DFT results

| crystal | space group | system | method | directionally averaged hole mobility at 300 K [cm² V⁻¹ s⁻¹] | mean in-plane hole mobility at 300 K (plane of strain) [cm² V⁻¹ s⁻¹] | hole mobility μ⊥ at 300 K (perpendicular to the strain plane) [cm² V⁻¹ s⁻¹] |
|---|---|---|---|---|---|---|
| GaAlP2 | P-4m2 | -1% biaxial strain in the (001) plane | PBEsol on HSE06 bands + SOC | 199.2 | 205.4 | 186.9 |